Calculated properties

Compound, Space group, System, Functional, Result
Ti4Al2CN, P-3m1, at 10 GPa, DFT-LDA, density of states at the Fermi level 0.457 states/eV per atom
Sr2RuTiO6, I4/m, -, GGA-PBEsol, density of states at the Fermi level 0.249 states/eV per atom; largest spin moment on one atom 1.328 μB
cubic NbTa3C4, "Pm-3m, cubic", "(001) biaxial strain, ε_∥ = +2.4%, ε_⊥ = 0", GGA-PBE, "density of states at the Fermi level 0.360 states/eV per atom; energy relative to the unstrained cell 27.95 meV/atom; mean in-plane stress, positive in tension 15.98 GPa"
orthorhombic InTlAsBr, "Fmmm, orthorhombic", "(100) biaxial strain, ε = -2%", GGA-PBEsol, "density of states at the Fermi level 0.285 states/eV per atom; energy relative to the unstrained cell 3.303 meV/atom; mean in-plane stress, positive in tension -0.808 GPa"
HfTiN2, P-3m1, -, AM05, density of states at the Fermi level 0.421 states/eV per atom; mean Fermi velocity 4.064 10⁵ m/s
orthorhombic AlTaB4, "Pmmm, orthorhombic", -, r2SCAN+SOC, density of states at the Fermi level 0.189 states/eV per atom
trigonal AlCuIr, "P3m1, trigonal", in the CoCuAl lattice, GGA-PBE, density of states at the Fermi level 0.448 states/eV per atom; mean Fermi velocity 5.819 10⁵ m/s
hexagonal SnNiPt, "P6_3/mmc, hexagonal", under an applied pressure of 10 GPa, GGA-PBEsol, density of states at the Fermi level 0.453 states/eV per atom